DFT results

DFT-r2SCAN run on CsSrBr3 in Cmcm finished: r2SCAN electronic dielectric constant = 2.85